Computed values

## zinc blende GaP [F-43m, #216], at p = 1 GPa
GW (G0W0@PBE) results
calculated smallest direct gap: 2.902 eV
expt.: GaP (F-43m) at ambient pressure: smallest direct gap = 2.76 eV (300 K)

## AlCu2 [Immm], on the lattice of NiCu2
DFT-PBEsol results
mean distance to the nearest neighbour: 2.489 Å
mean distance from the Al site to its 12 nearest neighbours: 2.493 Å